formula; case; method; formation energy with Fermi level at valence band top (charge 0) [eV]; formation energy with Fermi level at valence band top (charge -1) [eV]
defect chalcopyrite zinc aluminum telluride; Li_{Zn} defect, under the most favorable growth conditions for the defect; r2SCAN+rVV10 with HSE06 band edges; 1.03; 1.12